CoLaSn5 in P4/mmm, #123 | GGA-PBEsol | electronic DOS in a window of about ±0.2 eV centered on the Fermi energy 0.588 states/eV per atom | Hill shear modulus 31.01 GPa | Young's modulus E in the Hill approximation 81.79 GPa | single-crystal elastic constant C11 112.1 GPa | single-crystal elastic constant C12 62.77 GPa | single-crystal elastic constant C13 49.75 GPa
CNRu2W2 in Imm2, #44, lattice parameters set to Ti2Ru2CN values | GGA-PBEsol | electronic DOS in a window of about ±0.2 eV centered on the Fermi energy 0.614 states/eV per atom | direction-averaged ωp 3.671 eV | direction-averaged ρλ 13.73 10⁻¹⁶ Ω m²
AsNi6Si in P4/mmm, #123, lattice parameters set to Ni6SiSb values | optB86b-vdW (remark: doubtful: the average over energy may be far from the value at the Fermi level itself, and can even change the other way) | electronic DOS in a window of about ±0.2 eV centered on the Fermi energy 0.701 states/eV per atom
Au6GaNb in P4/mmm, #123 | GGA-PBEsol | electronic DOS in a window of about ±0.2 eV centered on the Fermi energy 0.753 states/eV per atom | Hill shear modulus 11.74 GPa | Young's modulus E in the Hill approximation 34.39 GPa | single-crystal elastic constant C11 173.8 GPa | single-crystal elastic constant C12 152.7 GPa | single-crystal elastic constant C13 161.3 GPa